Calculated properties

* (101) tetragonal La10S19 surface (P4_2/n, #86), outermost layer S (out of LaS), subsurface half a plane of S, La (out of LaS) and LaS: r2SCAN meta-GGA outward relaxation of surface S atoms relative to the slab center -0.09 Å
* (001) orthorhombic VAu2 surface (Immm, #71), outermost layer Au, subsurface V: r2SCAN meta-GGA outward relaxation of surface Au atoms relative to the slab center 0.05 Å
* (010) orthorhombic BaMgH4 surface (Cmcm, #63), outermost layer 2 H, subsurface Ba: r2SCAN meta-GGA outward relaxation of surface H atoms relative to the slab center -0.04 Å
* Gd2Mo3O12 (P-421m), (101) surface, ending in O over O and O: r2SCAN meta-GGA outward relaxation of surface O atoms relative to the slab center -0.37 Å